First-principles data

orthorhombic Al$_3$B$_5$C (Amm2) was studied in DFT-PBE, where its density equals 3.124 g/cm³, its mean distance to the nearest neighbour equals 1.913 Å, its lattice constant a equals 3.503 Å, its lattice constant b equals 2.926 Å, its lattice constant c equals 15.24 Å and its mean distance from the Al site to its 12 nearest neighbours equals 2.436 Å.
orthorhombic SnGeSi$_2$O$_8$ (Imm2) ((010) biaxial strain, ε = -1%) was studied in DFT-PBEsol, where its lattice constant a equals 6.103 Å, its lattice constant b equals 6.337 Å, its lattice constant c equals 5.691 Å, its density equals 5.666 g/cm³, its mean distance to the nearest neighbour equals 1.793 Å and its shortest distance from O to its first shell of neighbours equals 1.736 Å.
hafnium nickel tin half-Heusler (-1.5% strain applied along the [111] axis) was studied in DFT-PBE, where its energy relative to the unstrained cell equals 2.571 meV/atom and its uniaxial stress, positive in tension equals -2.847 GPa.
Within PET-OMAD-S (machine-learned potential), GaNbC2 (P3m1) is found to have a bulk modulus of 155 GPa.
Within DFT-PBE, an ultrathin sheet of ZrS$_2$ (zirconium disulfide) (biaxially strained in plane by +1%) is found to have an energy relative to the unstrained cell of 2.125 meV/atom and a mean in-plane stress, positive in tension of 0.862 N/m.
Within HSE03, ScSbSe2Te (R3m) is found to have a theoretical smallest direct gap of 1.375 eV.
Within PET-OMAD-S (machine-learned potential), monoclinic CaMgTe$_4$ (P2$_1$/c) is found to have a lowest optical phonon at the zone centre (negative if imaginary) of 14.78 cm⁻¹.
orthorhombic HfSn$_3$Se$_8$ (Cmmm) (pressure: 1 GPa) was studied in rVV10, where its density of states within about 0.4 eV of the Fermi level equals 0.355 states/eV per atom.